According to r2SCAN ΔSCF on r2SCAN+rVV10 geometries, a surface Hf atom (bonded to 6 O, and to Cl of the adsorbate; 1.3 Å below the adsorbate-free surface's top heavy atom; one of 3 alike) beside the adsorbed product of the step SiCl4 → SiCl3* + Cl* on bare, unpassivated (1̄11) surface of the monoclinic polymorph of HfO₂ (coverage 0.76 per nm²) (remark: its lab check passed, but had no case like this; the product may have lower forms; less sure for a transition metal in a compound) has a core-level Hf 4f7/2 binding-energy shift (relative to the substrate's own line) of 0.09 eV, an initial-state part of the Hf 4f7/2 shift (relative to the substrate's own line) of 0.05 eV and a final-state (screening) part of the Hf 4f7/2 shift (relative to the substrate's own line) of 0.04 eV.